Task: estimate the HSE result for Zr2Rh2Ag (space group P4/mbm).
Answer: calculated electronic band gap 0.0 eV

Task: estimate the r2SCAN+D3(BJ)+SOC result for the (11-20) surface of AlAuTi (space group P6_3/mmc) (6.6 Å thick film).
Answer: calculated electronic band gap 0.0 eV

Task: estimate the PBEsol+DMFT result for the (101) surface of CaCo2Sb2 (space group I4/mmm) (11.8 Å thick film).
Answer: calculated electronic band gap 0.0 eV

Q: What does HSEsol give for the (100) surface of NbPt2ScSn2 (space group Pmn2_1) (8.8 Å thick film)?
A: The calculated electronic band gap is 0.2 eV.

Q: What does r²SCAN give for Al5As5InSb (space group Pmm2)?
A: The calculated electronic band gap is 0.9 eV.

Q: What does GW (G₀W₀@r2SCAN) give for Al2AsIn2PSb2 (space group Cmm2)?
A: The calculated electronic band gap is 1.0 eV.

Q: What does r²SCAN give for the (11-20) surface of Co3Ir (space group P-6m2) (5.2 Å thick film)?
A: The calculated electronic band gap is 0.0 eV.

Task: estimate the r2SCAN+rVV10 result for the (001) surface of GaInTe3 (space group P2_1/c) (22.1 Å thick film).
Answer: calculated electronic band gap 0.9 eV

Q: What does PBEsol+D3(BJ) give for As6BGa5 (space group Pm)?
A: The calculated electronic band gap is 0.4 eV.

Task: estimate the HSE result for MoNbTe8V2 (space group Pmm2).
Answer: calculated electronic band gap 0.0 eV

Q: What does PBE0 give for Ba2MgBi2 (space group Ibam)?
A: The calculated electronic band gap is 1.7 eV.

Task: estimate the HSE result for a (100) film of InGaN2 (about 8 Å thick ({11-20} on the underlying hexagonal axes)).
Answer: calculated electronic band gap 1.7 eV

Q: What does HSEsol give for the (010) surface of Mg2Te3Zn (space group Cc) (6.7 Å thick film)?
A: The calculated electronic band gap is 2.8 eV.

Q: What does MS-PBEl give for Al4Pt2Ru (space group R-3m)?
A: The calculated electronic band gap is 0.0 eV.

Q: What does GGA-PBEsol give for InAlBAs3 (space group Pm)?
A: The calculated electronic band gap is 0.0 eV.

Q: What does r2SCAN+SOC give for the (100) surface of CaHfIr (space group P4/nmm) (6.7 Å thick film)?
A: The calculated electronic band gap is 0.0 eV.